Computed values

ωB97M-V/SMD//B3LYP-D4 predicts that the second intermediate in the aqueous cleavage of the Ge-N bond of Ge(OH)3-NHGe(OH)3 (a cluster model of the oxidised surface of a nitride of Ge) by HF (3 further explicit waters, etchant at 1 mol/L, associative path; at this point: adduct) has a Ge–N(leaving group) Wiberg bond index of 0.47, an IAO partial charge of the central Ge of 1.75 e, a partial charge on the leaving nitrogen from intrinsic atomic orbital analysis of -0.89 e and a Wiberg bond index of the newly formed Ge–F bond of 0.51.
ωB97M-V/SMD//B3LYP-D4 gives the first transition state in the aqueous cleavage of the Ge-N bond of Ge(OH)3-NHGeH3 (a cluster model of germanium oxynitride) by OH⁻ (3 further explicit waters, etchant at 1 mol/L, associative path; at this point: Ge-O forms and H transfer) a Ge–N(leaving group) Wiberg bond index of 0.78, an IAO partial charge of the central Ge of 1.66 e, a partial charge on the leaving nitrogen from intrinsic atomic orbital analysis of -1.06 e and a Wiberg bond index of the forming Ge–O bond of 0.28.
ωB97M-V/SMD//B3LYP-D4 gives the third intermediate in the aqueous cleavage of the Ge-N bond of Ge(OH)3-NHGeH3 (a cluster model of germanium oxynitride) by F⁻ (3 further explicit waters, etchant at 1 mol/L, associative path; at this point: adduct) a Ge–N(leaving group) Wiberg bond index of 0.42, an IAO partial charge of the central Ge of 1.68 e, a partial charge on the leaving nitrogen from intrinsic atomic orbital analysis of -0.86 e and a Wiberg bond index of the newly formed Ge–F bond of 0.46.
ωB97M-V/SMD//B3LYP-D4 gives water-solvated Ge(OH)3-NH2 (prior to attack on the bond marked by the dash) a Ge–N(leaving group) Wiberg bond index of 0.89, an IAO partial charge of the central Ge of 1.74 e, a partial charge on the leaving nitrogen from intrinsic atomic orbital analysis of -0.99 e, an orbital energy of the HOMO of -10.441 eV and a lowest unoccupied molecular orbital (LUMO) energy (state may be diffuse) of 0.581 eV.
ωB97M-V/SMD//B3LYP-D4 predicts that the second intermediate in the aqueous cleavage of the Ge-N bond of Ge(OH)3-NH2 (a cluster model of the oxidised surface of a nitride of Ge) by OH⁻ (3 further explicit waters, etchant at 1 mol/L, associative path; at this point: adduct) has a Ge–N(leaving group) Wiberg bond index of 0.40, an IAO partial charge of the central Ge of 1.69 e and a partial charge on the leaving nitrogen from intrinsic atomic orbital analysis of -0.75 e.